DFT results

| Compound | Space group | Theory | Width of the hyperbolic range of photon energy [eV] | Chroma C* | Lightness L* | Redness a* | Yellowness b* | Least plasma energy over polarisations [eV] |
|---|---|---|---|---|---|---|---|---|
| Ca2NbON2 | No. 164 | r2SCAN+rVV10 | 0.89 | 13 | 62 | -11 | -6 | 0.98 |